Simulation summary

1. film of rhombohedral LaCuO2(01-12) on tetragonal Si3Ge(110) [diamond structure (100)]: r²SCAN+rVV10 shortest interatomic distance across the interface 1.65 Å
2. AlInSe3 (P61): HSE06 HSE06 Fermi surface complexity factor for electrons 2.1, HSE06 electron effective mass along the lightest direction 0.47 m_e, maximum eigenvalue of the electron effective mass tensor at the HSE06 level 0.57 m_e, min[E_CB2(k) − E_CB1(k)] for k near the CBM (HSE06) 0.11 eV, assured electron complexity factor (HSE06) 0.9, assured DOS mass md* for electrons from HSE06 0.23 m_e
3. film of cubic AlAs(110) on cubic BaO(100): r²SCAN+rVV10 work of interfacial separation 0.960 J/m^2, shortest interatomic distance across the interface 1.76 Å, interface dipole barrier 3.30 eV
4. Fm-3m RbCl(110) on F-43m InP(110): r²SCAN+rVV10 with HSE06 band edges valence band step from InP to RbCl -3.01 eV, conduction band step from InP to RbCl 1.90 eV
5. cubic SrZrO3(100) with a tetragonal InGaP2(100) [zincblende (110)] overlayer, coincidence cell 3: r²SCAN+rVV10 with HSE06 band edges valence band step from SrZrO3 to InGaP2 2.30 eV, conduction band step from SrZrO3 to InGaP2 -0.769 eV
6. R-3m YOF(0001) on I-42d CuPN2(110): r²SCAN+rVV10 with HSE06 band edges valence band step from CuPN2 to YOF -2.13 eV, conduction band step from CuPN2 to YOF 1.24 eV
7. cubic NiMnSb(100)/rock-salt MgO(100) interface: r²SCAN+rVV10 with HSE06 band edges (remark: this method failed a lab check: a barrier's change between two metals on one substrate) electron barrier height 3.06 eV, hole barrier height 3.63 eV
8. Rh on Si(110): r²SCAN with HSE06 band edges (remark: this method failed a lab check: a barrier's change between two contacts on one III–V crystal; this method failed a lab check: a barrier's change between two nitrides or other such compounds on Si or Ge) electron barrier height 0.654 eV, hole barrier height 0.465 eV [measured: Rh on Si: Schottky barrier for electrons = 0.72 eV ((111) face, n-type Si, polycrystalline metal, I-V)]
9. Cu(111)/ZnO(10−10) (wurtzite type) stack: r²SCAN+rVV10 with HSE06 band edges electron barrier height 0.302 eV [measured: Cu on ZnO: Schottky barrier for electrons = 0.45 eV (300 K, n-type; average where reported values spread)]
10. film of cubic Ca(100) on hexagonal Nb2AlC(0001): r²SCAN+rVV10 work of interfacial separation 2.10 J/m^2, shortest interatomic distance across the interface 3.11 Å, work function of Ca minus that of Nb2AlC -1.97 eV
11. P42/mnm SnO2(110) on P42/ncm AuBr(001): r²SCAN+rVV10 work of interfacial separation 0.281 J/m^2, shortest interatomic distance across the interface 2.90 Å, interface dipole barrier 0.526 eV
12. In0.1875Al0.25Ga0.5625As/GaAs0.5625P0.4375 on GaAs(001): HSE06 + spin-orbit coupling conduction band step from In0.1875Al0.25Ga0.5625As to GaAs0.5625P0.4375 0.181 eV, valence band step from GaAs0.5625P0.4375 to In0.1875Al0.25Ga0.5625As 0.0616 eV, calculated band gap Eg of In0.1875Al0.25Ga0.5625As 1.43 eV, calculated band gap Eg of GaAs0.5625P0.4375 1.67 eV
13. monoclinic As2S3(010) with an orthorhombic Ag3PSe4(110) overlayer: r²SCAN+rVV10 with HSE06 band edges valence band step from As2S3 to Ag3PSe4 0.906 eV, conduction band step from As2S3 to Ag3PSe4 -0.471 eV
14. TaSe2 contact to single-layer HfSe2: r²SCAN+rVV10 with HSE06 band edges (remark: this method failed a lab check: a barrier's change between two contacts, against spectra) electron barrier height 0.781 eV, hole barrier height 0.355 eV
15. orthorhombic Bi2S3(100) with an orthorhombic Tl2BeF4(001) overlayer: r²SCAN+rVV10 with HSE06 band edges valence band step from Bi2S3 to Tl2BeF4 -1.34 eV, conduction band step from Bi2S3 to Tl2BeF4 2.10 eV
16. P-4m2 AlInAs2(100) [zincblende (110)] on Fd-3m ZnGa2O4(110), fit 2: r²SCAN+rVV10 work of interfacial separation 1.75 J/m^2, shortest interatomic distance across the interface 1.81 Å, interface dipole barrier -0.0162 eV